Computed values

Ti₂W₃C₅ (space group Amm2) by HSE06 -> density of electronic states g(E) within roughly 0.2 eV on either side of the Fermi level 0.472 states/eV per atom
In₆AsPS₄ (space group C2/m) by PBEsol -> density of electronic states g(E) within roughly 0.4 eV on either side of the Fermi level 0.272 states/eV per atom, G_VRH 32.36 GPa, E_Hill 84.36 GPa, Poisson's ratio from the Hill-averaged bulk and shear moduli 0.304, longitudinal sound velocity v_l (polycrystalline) 4.390 km/s, transverse acoustic velocity v_T in polycrystalline form 2.331 km/s